| formula | case | theory | remark | result |
|---|---|---|---|---|
| melt-quenched amorphous InGaZnO4 (quench rate 270 K/ps) | In atom (bonded to 6 O; 2.25 Å from the defect) at an O vacancy (charge 0; the missing O was bonded to 1 In, 1 Ga and 2 Zn; nearest metals Ga at 1.5 Å, Zn at 1.8 Å, In at 2.3 Å, Zn at 2.6 Å and Ga at 3.4 Å) | HSE06 on r2SCAN geometries | such values missed their lab check, which had only other elements; a learned potential made the glass; the structure isn't a minimum in HSE06; includes a lasting rearrangement of the glass | ¹¹⁵In NQCC (C_Q) 375 MHz |
| amorphous In-Ga-Zn oxide (In:Ga:Zn = 1:2:1) | In atom (bonded to 6 O; 3.66 Å from the defect) at an O vacancy (charge 0; the missing O was bonded to 1 Ga and 3 Zn; nearest metals Zn at 1.5 Å, Zn at 1.6 Å, Zn at 1.6 Å, Ga at 2.7 Å and In at 3.5 Å) | r²SCAN | such values missed their lab check, which had only other elements; a learned potential made the glass | ¹¹⁵In NQCC (C_Q) -201 MHz; asymmetry η_Q of the quadrupole coupling tensor 0.85 |
| amorphous mixed oxide of indium, gallium and zinc in the atomic proportions 10:1:1 | In atom (bonded to 6 O; 2.82 Å from the defect) at interstitial H (charge -1; as a hydroxyl; nearest metals In at 2.6 Å, Ga at 2.6 Å, Ga at 2.8 Å, In at 2.8 Å and In at 3.1 Å) | r²SCAN | such values missed their lab check, which had only other elements; a learned potential made the glass; it may ionize in a larger cell; metals trap two of the electrons, and in HSE06 such forms are almost never as stable as charge +1; includes a lasting rearrangement of the glass | ¹¹⁵In NQCC (C_Q) 188 MHz; asymmetry η_Q of the quadrupole coupling tensor 0.41 |
| amorphous mixed oxide of indium, gallium and zinc in the atomic proportions 4:2:3 | In atom (bonded to 6 O; 2.53 Å from the defect) at interstitial H (charge -1; as a hydroxyl; nearest metals Zn at 2.5 Å, In at 2.5 Å, In at 2.5 Å, In at 2.7 Å and Zn at 2.9 Å) | LAK on r2SCAN geometries | such values missed their lab check, which had only other elements; a learned potential made the glass; it may ionize in a larger cell; metals trap two of the electrons, and in HSE06 such forms are almost never as stable as charge +1 | ¹¹⁵In NQCC (C_Q) -91 MHz |
| amorphous mixed oxide of indium, gallium and zinc in the atomic proportions 4:1:1 | In atom (bonded to 6 O; to 5 O without the defect; 2.70 Å from the defect) at interstitial H (charge +1; as a hydroxyl; nearest metals In at 2.7 Å, In at 2.8 Å, In at 2.9 Å, In at 3.0 Å and In at 3.1 Å) | HSE06 on r2SCAN geometries | such values missed their lab check, which had only other elements; a learned potential made the glass; includes a lasting rearrangement of the glass | ¹¹⁵In NQCC (C_Q) -284 MHz |
| amorphous mixed oxide of indium, gallium and zinc in the atomic proportions 3:1:1 | In atom (bonded to 5 O at 2.05 to 2.28 Å), defect-free, melt-quenched sample 3 | LAK on r2SCAN geometries | such values missed their lab check, which had only other elements; a learned potential made the glass; the sign means little, as η is near 1 | ¹¹⁵In NQCC (C_Q) -229 MHz |
| amorphous In-Ga-Zn oxide (In:Ga:Zn = 2:1:1) | In atom (bonded to 6 O; 3.76 Å from the defect) at interstitial H (charge -1; as H on metal; nearest metals In at 1.7 Å, Zn at 2.3 Å, Ga at 3.0 Å, In at 3.4 Å and In at 3.4 Å) | LAK on r2SCAN geometries | such values missed their lab check, which had only other elements; a learned potential made the glass; usually not the lowest form at this charge | ¹¹⁵In NQCC (C_Q) -268 MHz |